Computed values

Crystal; Symmetry; Case; Method; Remark; Result
amorphous indium gallium zinc oxide with an atomic ratio of In:Ga:Zn = 3:2:1; -; "O atom (bonded to 3 In; 3.71 Å from the defect) at an O vacancy holding one H (charge -1; as H on metal; the missing O was bonded to 1 In, 1 Ga and 2 Zn; nearest metals Ga at 1.8 Å, Zn at 1.8 Å, In at 2.4 Å, Zn at 2.4 Å and Ga at 2.6 Å)"; r2SCAN meta-GGA; "such values missed their lab check; a learned potential made the glass; it may ionize in a larger cell; metals trap two of the electrons, and in HSE06 such forms are almost never as stable as charge +1"; "C_Q (e²qQ/h) of ¹⁷O 5.41 MHz; electric field gradient asymmetry parameter 0.46"
ruthenium; P63/mmc, No. 194; cleavage along a (0001) plane doped with Cu at Ru sites, 5.26 Cu per nm² or 1 per 3 primitive cells of the plane, neutral cell, cut between atomic planes 2.13 Å apart; r2SCAN meta-GGA; -; "decohesion energy without relaxation at a separation of 0.25 Å beyond the equilibrium interplanar spacing 0.424 J m-2; decohesion energy without relaxation at a separation of 0.45 Å beyond the equilibrium interplanar spacing 1.079 J m-2; decohesion energy without relaxation at a separation of 0.52 Å beyond the equilibrium interplanar spacing 1.328 J m-2; decohesion energy without relaxation at a separation of 0.65 Å beyond the equilibrium interplanar spacing 1.785 J m-2; decohesion energy without relaxation at a separation of 0.9 Å beyond the equilibrium interplanar spacing 2.598 J m-2; decohesion energy without relaxation at a separation of 1.4 Å beyond the equilibrium interplanar spacing 3.793 J m-2"
R3m phase of InGaZnO4 with tungsten impurities occupying 4% of the zinc lattice sites (4.9×10²⁰ per cm³); -; crystal with Ga and Zn in separate layers, periodic array of neutral dopants, at the undoped r2SCAN lattice, site symmetry 3m, no spin-orbit coupling; r2SCAN meta-GGA; not checked against measurements; EF − E_CBM of the pure host at equal electron concentration with a homogeneous compensating background charge 1.140 eV
amorphous indium gallium zinc oxide with an atomic ratio of In:Ga:Zn = 1:1:2; -; "Zn atom (bonded to 3 O and 1 H; to 4 O without the defect; 1.89 Å from the defect) at an O vacancy holding one H (charge +1; as H on metal; the missing O was bonded to 1 In, 1 Ga and 2 Zn; nearest metals Ga at 1.8 Å, Zn at 2.2 Å, In at 2.5 Å, Zn at 2.9 Å and Ga at 3.2 Å)"; HSE06 on r²SCAN geometries; "such values missed their lab check; a learned potential made the glass"; electric quadrupole interaction constant C_Q(⁶⁷Zn) 32.0 MHz